{"compound": "AgVZr", "space_group": "#129", "system": "at 2.5 GPa", "method": "r²SCAN", "volume [A^3/atom]": 17.5}
{"compound": "Ca2PdNiZn", "space_group": "Imm2", "system": "at 5 GPa", "method": "r²SCAN+rVV10", "volume [A^3/atom]": 18.6}
{"compound": "NiAgV6", "space_group": "#200", "method": "HSE", "volume [A^3/atom]": 13.2}
{"compound": "BaSbAs", "space_group": "#38", "method": "r²SCAN", "volume [A^3/atom]": 32.8}